First-principles data

* Nb3WMo2 (Cmmm), neutral Nb-on-Mo antisite, 24-atom cell, from the pure elements: r2SCAN defect formation enthalpy ΔH_f 0.25 eV
* SrAc2S2H4 (I4/mmm), (100) surface, 8.3 Å film: HSEsol calculated minimum direct band gap 2.368 eV
* GaNiTa(11-20) surface (P-6m2, #187), t_film = 8.2 Å: optPBE-vdW (remark: doubtful: it includes the strain energy of another functional's geometry) surface energy per unit area 2.07 J/m^2
* PdSrP (Amm2, #38): HSE06 calculated band-gap energy 0.00 eV
* RhTa4, (110) slab, ~10 Å slab cut parallel to the {310} planes of the cubic parent structure: PBEsol length of lattice vector a 3.301 Å, b-axis length 10.08 Å, avg. NN distance r_NN 2.716 Å, thickness between the outermost atoms 8.604 Å
* SrCaO2 (P4/mmm), F substituting for O (next to 2 Ca and 4 Sr), 1 in 16: r2SCAN (remark: doubtful: the moment doesn't fit the electron count, so bands are partly filled on this k-mesh) net spin magnetization integrated over the cell 0.765 μ_B, largest on-site spin moment 0.030 μ_B
* ZnSrAsF, (100) slab, approximately 8 Å thick: vdW-DF2 EA 3.14 eV
* Fe4ZnGa (C2/m), (110) surface, 14.0 Å film: r2SCAN near-Fermi-level density of states (DOS, window half-width ≈ 0.2 eV) 0.406 states/eV per atom
* Pd7YSi2 (I4/mmm, #139): SevenNet-l3i5 (machine-learned potential) stiffness matrix element C44 42.81 GPa, VRH Poisson's ratio 0.356, polycrystalline longitudinal elastic wave velocity v_l 4.927 km/s, polycrystalline transverse sound velocity 2.328 km/s, Debye temperature Θ_D from the average sound velocity 305.9 K
* InTiY2N (P4/mmm, #123): PBEsol+DMFT highest long-lived on-site d-electron moment in the paramagnetic (PM) phase 0.798 μ_B, maximum instantaneous local moment of a d shell 1.659 μ_B
* Mo2Ru3Si3Ge2 (P2/m), neutral Si vacancy (next to 2 Ge, 2 Mo, 6 Ru and 4 Si), 30-atom cell: r2SCAN mean outward displacement of first-shell atoms from the defect site -0.011 Å, maximum atomic displacement in the host lattice 0.250 Å
* CsBF4(001) surface (Pnma, #62), t_film = 11.5 Å: HSE06 EA 0.73 eV
* Al3GdLa2F18 (Immm, #71): r2SCAN (remark: doubtful) hole effective mass m_h* harmonically averaged over directions 9.283 mₑ
* Ba2SeTe (R-3m): SevenNet-l3i5 (machine-learned potential) E_f -1.94 eV/atom
* pyrite PdN2(001) surface, t_film = 12.1 Å: PBEsol (remark: doubtful: the cells may differ in a second way, such as a distortion that only some of them made, so their differences needn't come from the stated change) surface energy per unit area -1.20 J/m^2
* ScCuOS (R-3m), Se substituting for O, 1 in 8: r2SCAN ΔE_sub 5.19 eV